DFT results

Na3PaU2N6 (space group C2/m) by r²SCAN -> nearest neighbours (U–N) 2.28 Å, nearest neighbours (Pa–N) 2.30 Å, nearest neighbours (Na–N) 2.67 Å
Ba2VSe4 (space group P21/m) by r2SCAN+rVV10 -> nearest neighbours (V–Se) 2.31 Å, nearest neighbours (Ba–Se) 3.24 Å
Y6Zn2Ga (space group Immm) by r²SCAN -> nearest neighbours (Zn–Zn) 2.48 Å, nearest neighbours (Y–Zn) 2.86 Å, nearest neighbours (Y–Ga) 3.08 Å
ZnSnP2O7 (space group P-1) by r²SCAN -> nearest neighbours (P–O) 1.50 Å, nearest neighbours (Zn–O) 1.91 Å, nearest neighbours (Sn–O) 2.17 Å
Y6BiSb2Se3 (space group C2/m) by r2SCAN+rVV10 -> nearest neighbours (Y–Se) 2.92 Å, nearest neighbours (Y–Sb) 3.03 Å, nearest neighbours (Y–Bi) 3.07 Å
Hg3MoTe2F6 (space group C2/m) by r2SCAN+U+rVV10 -> nearest neighbours (Mo–F) 1.94 Å, nearest neighbours (Hg–Te) 2.66 Å
Na3Be2F8 (space group R-3m) by r²SCAN -> nearest neighbours (Be–F) 1.54 Å, nearest neighbours (Na–F) 2.20 Å
Rb3Np2PuS6 (space group C2/m) by r2SCAN+rVV10 -> nearest neighbours (Pu–S) 2.82 Å, nearest neighbours (Np–S) 2.83 Å, nearest neighbours (Rb–S) 3.33 Å